Task: estimate the r²SCAN+rVV10 result for Hf(OtBu)4 adsorbed on Ru(0001), with a full layer of H in fcc hollows (non-dissociative adsorption, θ = 0.63 nm⁻²).
Answer: Bader charge on the adsorbate (net, positive for electron loss) -0.04 e and ΔWF on adsorption -0.04 eV